{"compound": "TiMoN2", "space_group": "P-6m2", "system": "(11-20) surface, 4.3 Å film", "method": "PBE", "workfunction [eV]": 3.9}
{"compound": "WMoSi₄(100)", "space_group": "C2/m", "system": "3.9 Å thick film", "method": "PBEsol", "electronic DOS in a window of about ±0.2 eV centered on the Fermi energy [states/eV per atom]": 1.128}